DFT results

formula  space group  system  method  remark  result
rhombohedral Bi2Te3  R-3m  Ta in an interstitial position (Ta(i)), chemical potentials referenced to the elemental phases  HSE06  a lower state may be missing; an unsure finite-size correction; a hybrid suits this metal reservoir poorly; not checked against measurements  defect formation energy of the +5 charge state for E_F at the valence band edge -0.48 eV
4H-SiC  -  Rh in an interstitial position (Rh(i)), 4H polytype, charge +1, spin 1, about C3v symmetry, nucleus: Si with 4 C at 1.88 to 1.89 Å, 3.78 Å from the atom with the most spin, mean of 3 alike  r2SCAN on HSE06 geometries  the ground state is unsure  atomic spin population (Voronoi partitioning) 0.019 electrons
β-Si3N4  P6_3/m  Os-on-Si substitution (Os(Si)), charge q = +2, electron spin 1, symmetry ≈ Cs  r2SCAN on HSE06 geometries  the ground state is unsure  total net spin on nitrogen atoms 0.92 electrons; total net spin on osmium atoms 0.99 electrons; total net spin on silicon atoms 0.09 electrons
a-InGaZnO (In:Ga:Zn = 10:1:1)  -  O atom (bonded to 3 In; 2.73 Å from the defect) at an O vacancy (charge +2; the missing O was bonded to 2 In and 1 Zn; nearest metals In at 2.4 Å, Zn at 2.5 Å, In at 2.6 Å, In at 3.3 Å and In at 3.6 Å)  r²SCAN  such values missed their lab check; a learned potential made the glass; the structure isn't a minimum in HSE06; includes a lasting rearrangement of the glass  electric quadrupole coupling constant C_Q of the O-17 nucleus 5.15 MHz; electric-field-gradient (EFG) asymmetry η 0.58
amorphous SiBCN (hydrogen content 8 at.%, cell composition Si28B24N54C8H10)  -  reaction B-N + CH3OH → B-OCH3 + H-N of one molecule with one B-N bond, attack on B with 2 N and 1 C neighbours at one 1.46 Å bond chosen for a low-lying transition state, the departing N having 1 B and 2 Si neighbours at 109° and 114° to the bond  rev-vdW-DF2 on r2SCAN+rVV10 geometries  not checked against measurements; the glass is a bond-switching model; this glass's gap and easiest reactions may be those of defects  encounter complex energy relative to the infinitely separated molecule and glass -0.72 eV
initially bare Si0.5Ge0.5(100), with buckled dimers (p(2×2)), after adsorbing 9.8 H per nm²  -  removal of one surface atom as SiH4(g), 1.23 nm² cell  RPBE//r2SCAN+rVV10  not checked against measurements; a rebuilt layer, which a real surface needn't reach; an upper bound; one random arrangement of the alloy  E_rem, lowest value among the sites found, any ligands sourced from the surface 2.04 eV
a-InGaZnO (In:Ga:Zn = 4:1:1)  -  O atom (bonded to 1 In and 2 Zn; 2.87 Å from the defect) at an O vacancy holding two H (charge 0; as two H on metals; the missing O was bonded to 3 In and 1 Zn; nearest metals In at 2.2 Å, Zn at 2.2 Å, In at 2.3 Å, In at 2.5 Å and Ga at 3.2 Å)  LAK on r2SCAN geometries  such values missed their lab check; a learned potential made the glass  electric quadrupole coupling constant C_Q of the O-17 nucleus 4.04 MHz
In-Zn-O in the amorphous phase (In:Zn at. ratio 2:1)  -  Zn atom (bonded to 5 O; 3.78 Å from the defect) at an O vacancy holding one H (charge -1; as H on metal; the missing O was bonded to 2 In and 2 Zn; nearest metals Zn at 2.1 Å, Zn at 2.2 Å, In at 2.5 Å, In at 2.5 Å and In at 3.2 Å)  r²SCAN  not checked against measurements; a learned potential made the glass; the structure isn't a minimum in HSE06; it may ionize in a larger cell; metals trap two of the electrons, and in HSE06 such forms are almost never as stable as charge +1; includes a lasting rearrangement of the glass; without the cell's charged background, about 0.2 eV higher per unit of positive charge; with the core hole its sign may differ  Zn 1s binding energy shift in the initial-state approximation, relative to the Zn mean in the pristine film 0.15 eV; ΔE_B(Zn 1s, initial state) with respect to the same site in the defect-free cell 0.05 eV
pristine (101) facet of anatase TiO2  -  C atom (bonded to 3 H and Si; one of 3 alike) of intact adsorbed SiMe3Cl, adsorbate coverage of 0.86 per nm²  r2SCAN+rVV10  at best metastable, as a reacted form is lower  r(C-H) 1.09 Å; r(C-Si) 1.86 Å; Δz above the uppermost heavy atom of the adsorbate-free surface 4.6 Å
one additional N atom incorporated in an amorphous W4N matrix  -  one amorphous cell, energetically most favourable site, W 2.03 Å, W 2.04 Å, W 2.05 Å, W 2.05 Å, W 2.16 Å nearby, zero-point energy excluded  RPBE on rescaled r2SCAN geometries  not checked against measurements; a learned potential made the glass  solution energy per atom at the energetically most favourable site, relative to N2(g) -1.01 eV
TS1 for aqueous acid hydrolysis of the Si-N bond in the silicon nitride cluster Si(OH)3-NHSi(NH2)3 with H3O⁺  -  3 further explicit waters, etchant at 1 mol/L, associative path; at this point: Si-O forms  ωB97M-V/SMD//B3LYP-D4  -  Wiberg bond index of the Si–N bond to the leaving group 0.51; IAO charge on the central Si atom 1.88 e; intrinsic atomic orbital (IAO) charge of the departing nitrogen -0.96 e; bond order (Wiberg) of the nascent Si–O bond 0.19
Ti  P6_3/mmc  solute Rh atoms  r²SCAN  this method missed its lab check on differences between solutes; this route is in doubt  activation energy for vacancy-mediated diffusion at equilibrium, referenced to the most stable site 2.83 eV